Relaxed structures from a DFT study of the step O-SiMe3* + TiCl4 → O-TiCl3* + SiMe3Cl (earlier: SiMe3(NMe2) binds at O-H and loses NMe2 as HNMe2) on hydroxylated α-Al2O3(0001), with 15.3 bridging OH per nm²

They can include metastable forms, forms that only their symmetry keeps from distorting, and reference structures, such as a clean host or a free molecule. Many lattices were held, and may come from another functional. Learned potentials proposed many of the starting structures, and made any amorphous part.

A slab (49 Al, 3 Cl, 20 H, 84 O and 1 Ti atoms), relaxed in r2SCAN+rVV10 with the first 35 atoms held:
157
Lattice="12.5758 0 0 -6.2879 10.891 0 0 0 19" pbc="T T F"
Al 0.001 0 4.75
Al 8.085 1.556 4.75
Al 3.594 3.112 4.75
Al -0.897 4.668 4.75
Al 7.187 6.224 4.75
Al 2.696 7.78 4.75
Al -1.796 9.335 4.75
O 11.002 0.59 4.887
O 1.299 1.069 4.887
O 3.871 1.453 4.887
O 6.511 2.146 4.887
O 9.383 2.625 4.887
O -0.621 3.009 4.887
O 2.019 3.702 4.887
O 4.892 4.181 4.887
O 7.464 4.565 4.887
O -2.472 5.258 4.887
O 0.401 5.737 4.887
O 2.972 6.121 4.887
O 5.612 6.814 4.887
O -4.091 7.293 4.887
O -1.519 7.677 4.887
O 1.121 8.369 4.887
O 3.994 8.848 4.887
O 6.565 9.233 4.887
O -3.37 9.925 4.887
O -0.498 10.404 4.887
O 2.074 10.788 4.887
Al 5.39 1.038 5.752
Al 0.899 2.594 5.752
Al 8.984 4.149 5.752
Al 4.492 5.705 5.752
Al 0.001 7.261 5.752
Al -4.49 8.817 5.752
Al 3.594 10.373 5.752
Al 2.695 0.516 6.03
Al 10.778 2.073 6.03
Al 6.292 3.63 6.029
Al 1.797 5.19 6.025
Al -2.695 6.744 6.029
Al 5.392 8.299 6.029
Al 0.898 9.856 6.03
O 4.274 0.07 7.034
O 6.785 0.56 7.029
O 9.597 0.933 7.029
O -0.216 1.625 7.034
O 2.294 2.116 7.03
O 5.107 2.489 7.03
O 7.871 3.175 7.032
O 10.386 3.664 7.029
O 0.614 4.044 7.031
O 3.378 4.732 7.027
O 5.892 5.222 7.024
O 8.703 5.595 7.026
O -1.114 6.292 7.026
O 1.399 6.785 7.026
O 4.211 7.155 7.02
O 6.974 7.844 7.024
O -3.093 8.34 7.023
O -0.284 8.715 7.029
O 2.475 9.405 7.026
O 4.991 9.895 7.025
O -4.776 10.269 7.027
Al 8.085 1.552 7.909
Al 3.598 3.11 7.887
Al -0.904 4.669 7.892
Al 7.195 6.221 7.899
Al 2.701 7.789 7.897
Al -1.801 9.336 7.907
Al 6.286 10.886 7.902
Al 4.511 5.708 8.343
Al 5.388 1.035 8.368
Al 0.892 2.581 8.352
Al 8.98 4.141 8.366
Al -0.01 7.282 8.352
Al -4.494 8.814 8.358
Al 3.587 10.375 8.365
O 8.356 0.122 9.214
O 11.185 0.478 9.217
O 1.103 0.959 9.217
O 3.853 1.683 9.216
O 6.691 2.036 9.22
O 9.206 2.518 9.226
O -0.595 3.232 9.247
O 2.199 3.607 9.207
O 4.697 4.078 9.22
O 7.461 4.782 9.211
O -2.277 5.134 9.204
O 0.215 5.639 9.198
O 2.979 6.348 9.176
O 5.812 6.697 9.191
O 8.305 7.18 9.204
O -1.529 7.906 9.201
O 1.306 8.247 9.222
O 3.802 8.738 9.199
O 6.558 9.448 9.204
O -3.192 9.814 9.213
O -0.688 10.297 9.222
Al 1.813 5.233 10.002
Al 2.679 0.51 10.142
Al -2.694 6.74 10.128
Al 5.39 8.276 10.134
Al 10.79 2.067 10.167
Al 6.294 3.625 10.155
Al 0.9 9.851 10.153
Al 3.584 3.124 10.448
Al 8.065 1.573 10.483
Al -0.906 4.694 10.463
Al 7.171 6.236 10.468
Al 2.679 7.797 10.486
Al -1.822 9.363 10.484
Al 6.244 10.86 10.47
O 4.236 7.301 11.239
O 6.928 0.443 11.349
O 9.605 1.11 11.323
O 2.351 2.075 11.311
O 5.09 2.66 11.324
O 6.016 5.117 11.332
O 8.713 5.752 11.301
O -1.32 6.214 11.319
O -2.948 8.221 11.35
O -0.277 8.862 11.308
O 5.111 9.743 11.334
O -4.775 10.447 11.31
O 4.038 0.005 11.363
H 4.788 0.623 11.417
O -0.452 1.462 11.413
O 7.653 3.096 11.376
O -1.979 3.556 11.374
H 8.389 3.73 11.413
O 0.707 4.356 11.397
O 3.186 4.677 11.373
H 3.963 5.279 11.366
O 1.628 6.601 11.402
H -0.618 6.881 11.398
O 6.77 7.754 11.358
H 7.527 8.363 11.394
O 2.261 9.308 11.373
H 3.026 9.908 11.424
H 0.397 1.899 11.536
H 1.048 3.447 11.488
H 7.249 0.177 12.214
H 9.78 1.309 12.243
H 5.232 2.873 12.248
H -1.65 3.334 12.249
H 6.297 4.899 12.224
H 8.896 5.967 12.216
H 4.363 7.332 12.193
H -2.601 7.956 12.206
H -0.071 8.97 12.239
H 5.409 9.463 12.203
H -4.579 10.603 12.234
H 2.558 1.963 12.25
Ti 1.753 5.529 12.866
Cl 1.854 3.45 13.98
Cl 3.498 6.4 14.031
Cl 0.094 6.379 14.102

A slab (49 Al, 3 Cl, 20 H, 84 O and 1 Ti atoms), relaxed in rev-vdW-DF2 with the first 35 atoms held:
157
Lattice="12.5758 0 0 -6.2879 10.891 0 0 0 19" pbc="T T F"
Al 0.001 0 4.75
Al 8.085 1.556 4.75
Al 3.594 3.112 4.75
Al -0.897 4.668 4.75
Al 7.187 6.224 4.75
Al 2.696 7.78 4.75
Al -1.796 9.335 4.75
O 11.002 0.59 4.887
O 1.299 1.069 4.887
O 3.871 1.453 4.887
O 6.511 2.146 4.887
O 9.383 2.625 4.887
O -0.621 3.009 4.887
O 2.019 3.702 4.887
O 4.892 4.181 4.887
O 7.464 4.565 4.887
O -2.472 5.258 4.887
O 0.401 5.737 4.887
O 2.972 6.121 4.887
O 5.612 6.814 4.887
O -4.091 7.293 4.887
O -1.519 7.677 4.887
O 1.121 8.369 4.887
O 3.994 8.848 4.887
O 6.565 9.233 4.887
O -3.37 9.925 4.887
O -0.498 10.404 4.887
O 2.074 10.788 4.887
Al 5.39 1.038 5.752
Al 0.899 2.594 5.752
Al 8.984 4.149 5.752
Al 4.492 5.705 5.752
Al 0.001 7.261 5.752
Al -4.49 8.817 5.752
Al 3.594 10.373 5.752
Al 1.797 5.19 6.048
Al 2.695 0.516 6.053
Al 10.778 2.073 6.053
Al 6.292 3.63 6.051
Al -2.695 6.744 6.051
Al 5.392 8.299 6.052
Al 0.898 9.856 6.052
O 3.376 4.733 7.048
O 5.893 5.219 7.046
O 8.705 5.597 7.048
O -1.116 6.293 7.048
O 1.399 6.783 7.048
O 4.213 7.156 7.042
O 6.971 7.845 7.047
O -3.093 8.338 7.045
O 2.473 9.405 7.049
O 4.991 9.893 7.046
O -4.774 10.27 7.049
O 4.271 0.071 7.057
O 6.786 0.557 7.051
O 9.599 0.934 7.051
O -0.219 1.625 7.056
O 2.295 2.113 7.052
O 5.109 2.49 7.052
O 7.869 3.175 7.054
O 10.386 3.661 7.052
O 0.616 4.046 7.054
O -0.283 8.717 7.05
Al 8.085 1.552 7.94
Al 3.598 3.11 7.918
Al -0.904 4.669 7.926
Al 7.195 6.22 7.931
Al 2.701 7.789 7.929
Al -1.801 9.336 7.938
Al 6.286 10.887 7.934
Al 5.387 1.035 8.4
Al 0.892 2.582 8.384
Al 8.981 4.141 8.398
Al 4.51 5.708 8.375
Al -0.009 7.281 8.384
Al -4.494 8.813 8.391
Al 3.587 10.374 8.397
O -2.277 5.135 9.249
O 0.217 5.639 9.243
O 2.979 6.348 9.22
O 5.811 6.698 9.236
O 8.308 7.179 9.248
O -1.529 7.905 9.245
O 3.805 8.738 9.244
O 6.557 9.446 9.249
O 8.354 0.12 9.258
O 11.184 0.479 9.261
O 1.104 0.959 9.262
O 3.85 1.682 9.262
O 6.69 2.037 9.265
O 9.208 2.517 9.27
O -0.595 3.231 9.292
O 2.199 3.608 9.251
O 4.701 4.078 9.263
O 7.46 4.78 9.255
O 1.306 8.25 9.266
O -3.192 9.816 9.257
O -0.686 10.297 9.266
Al 1.814 5.234 10.065
Al 2.678 0.51 10.196
Al 10.79 2.067 10.22
Al 6.295 3.625 10.209
Al -2.691 6.738 10.181
Al 5.391 8.275 10.188
Al 0.902 9.85 10.205
Al 8.064 1.574 10.544
Al 3.584 3.128 10.505
Al -0.902 4.693 10.527
Al 7.172 6.236 10.528
Al 2.679 7.798 10.547
Al -1.823 9.365 10.543
Al 6.241 10.858 10.531
O 4.239 7.282 11.303
O 4.042 0.015 11.433
O 6.914 0.443 11.419
O 9.608 1.093 11.39
O 2.331 2.086 11.381
O 5.09 2.644 11.392
O 7.659 3.103 11.447
O -1.989 3.557 11.446
O 3.196 4.689 11.438
O 6.005 5.118 11.401
H 3.981 5.304 11.425
O 8.718 5.734 11.368
O -1.31 6.224 11.387
O 6.778 7.761 11.428
O -2.96 8.223 11.418
O -0.274 8.843 11.375
O 2.267 9.316 11.443
O 5.097 9.742 11.405
O -4.771 10.434 11.377
H 4.8 0.642 11.487
O -0.447 1.467 11.485
H 1.078 3.427 11.543
H 8.403 3.747 11.482
O 0.714 4.344 11.471
O 1.618 6.606 11.477
H -0.602 6.904 11.452
H 7.547 8.375 11.462
H 3.044 9.921 11.492
H 0.419 1.903 11.587
H 7.257 0.168 12.286
H 9.781 1.314 12.317
H 2.546 1.985 12.332
H 5.229 2.875 12.323
H -1.636 3.322 12.321
H 6.301 4.892 12.298
H 8.9 5.967 12.291
H 4.355 7.335 12.269
H -2.6 7.95 12.279
H -0.071 8.981 12.313
H 5.414 9.453 12.276
H -4.577 10.61 12.309
Ti 1.756 5.529 12.951
Cl 1.928 3.448 14.064
Cl 3.49 6.445 14.114
Cl 0.074 6.326 14.199

A slab (49 Al, 3 Cl, 20 H, 84 O and 1 Ti atoms), relaxed in PBEsol with the first 35 atoms held:
157
Lattice="12.5758 0 0 -6.2879 10.891 0 0 0 19" pbc="T T F"
Al 0.001 0 4.75
Al 8.085 1.556 4.75
Al 3.594 3.112 4.75
Al -0.897 4.668 4.75
Al 7.187 6.224 4.75
Al 2.696 7.78 4.75
Al -1.796 9.335 4.75
O 11.002 0.59 4.887
O 1.299 1.069 4.887
O 3.871 1.453 4.887
O 6.511 2.146 4.887
O 9.383 2.625 4.887
O -0.621 3.009 4.887
O 2.019 3.702 4.887
O 4.892 4.181 4.887
O 7.464 4.565 4.887
O -2.472 5.258 4.887
O 0.401 5.737 4.887
O 2.972 6.121 4.887
O 5.612 6.814 4.887
O -4.091 7.293 4.887
O -1.519 7.677 4.887
O 1.121 8.369 4.887
O 3.994 8.848 4.887
O 6.565 9.233 4.887
O -3.37 9.925 4.887
O -0.498 10.404 4.887
O 2.074 10.788 4.887
Al 5.39 1.038 5.752
Al 0.899 2.594 5.752
Al 8.984 4.149 5.752
Al 4.492 5.705 5.752
Al 0.001 7.261 5.752
Al -4.49 8.817 5.752
Al 3.594 10.373 5.752
Al 2.695 0.516 6.044
Al 10.778 2.073 6.044
Al 6.292 3.63 6.042
Al 1.797 5.19 6.039
Al -2.695 6.744 6.043
Al 5.392 8.299 6.043
Al 0.898 9.856 6.044
O 4.272 0.072 7.047
O 6.784 0.558 7.042
O 9.6 0.933 7.04
O -0.217 1.626 7.045
O 2.294 2.113 7.041
O 5.109 2.488 7.043
O 7.87 3.176 7.044
O 10.385 3.662 7.042
O 0.617 4.045 7.043
O 3.377 4.735 7.037
O 5.892 5.22 7.036
O 8.707 5.595 7.038
O -1.115 6.293 7.04
O 1.398 6.784 7.038
O 4.213 7.155 7.033
O 6.972 7.845 7.037
O -3.094 8.338 7.035
O -0.282 8.716 7.04
O 2.474 9.406 7.039
O 4.99 9.892 7.037
O -4.774 10.269 7.039
Al 8.086 1.551 7.925
Al 3.597 3.112 7.902
Al -0.903 4.668 7.913
Al 7.196 6.219 7.916
Al 2.701 7.789 7.915
Al -1.801 9.336 7.924
Al 6.286 10.886 7.919
Al 5.385 1.035 8.384
Al 0.893 2.582 8.367
Al 8.982 4.141 8.382
Al 4.51 5.709 8.359
Al -0.009 7.281 8.369
Al -4.495 8.812 8.375
Al 3.588 10.373 8.381
O 8.356 0.123 9.236
O 11.184 0.477 9.24
O 1.103 0.959 9.241
O 3.846 1.684 9.243
O 6.691 2.035 9.245
O 9.208 2.517 9.249
O 2.201 3.611 9.226
O 4.699 4.077 9.241
O 7.461 4.781 9.233
O -2.274 5.133 9.232
O 0.216 5.64 9.227
O 2.978 6.351 9.198
O 5.812 6.696 9.217
O 8.306 7.178 9.228
O -1.528 7.907 9.225
O 1.307 8.249 9.247
O 3.804 8.737 9.226
O 6.557 9.447 9.229
O -3.193 9.814 9.238
O -0.688 10.297 9.246
O -0.592 3.234 9.269
Al 1.816 5.235 10.038
Al 2.675 0.509 10.173
Al 10.793 2.069 10.192
Al 6.294 3.624 10.181
Al -2.691 6.738 10.155
Al 5.391 8.273 10.167
Al 0.901 9.852 10.177
Al 8.066 1.575 10.517
Al 3.582 3.129 10.476
Al -0.897 4.695 10.505
Al 7.171 6.236 10.501
Al 2.679 7.8 10.521
Al -1.826 9.368 10.517
Al 6.237 10.856 10.505
O 8.717 5.731 11.337
O 4.237 7.281 11.276
O -0.277 8.844 11.345
O -4.773 10.435 11.347
O 4.035 0.018 11.4
O 6.923 0.439 11.392
H 4.788 0.655 11.447
O 9.612 1.096 11.36
O -0.439 1.474 11.446
O 2.312 2.101 11.351
O 5.087 2.639 11.358
O 7.656 3.105 11.415
O -1.977 3.552 11.419
H 8.397 3.758 11.437
O 0.727 4.338 11.44
O 3.201 4.695 11.399
O 6.008 5.112 11.372
H 3.984 5.317 11.379
O -1.312 6.226 11.363
H -0.605 6.913 11.417
O 6.778 7.763 11.398
O -2.957 8.218 11.389
H 7.551 8.377 11.419
O 2.264 9.319 11.412
O 5.099 9.738 11.379
H 3.046 9.923 11.449
H 0.442 1.9 11.495
H 1.109 3.42 11.49
O 1.623 6.603 11.452
H 7.307 0.139 12.233
H 6.339 4.86 12.25
H -2.564 7.924 12.229
H 5.443 9.421 12.23
H 9.782 1.343 12.28
H 2.5 2.06 12.318
H 5.221 2.884 12.286
H -1.583 3.288 12.268
H 8.903 5.98 12.254
H 4.328 7.309 12.25
H -0.07 9.011 12.277
H -4.572 10.634 12.272
Ti 1.776 5.509 12.898
Cl 2.032 3.436 13.997
Cl 3.474 6.469 14.057
Cl 0.097 6.216 14.175
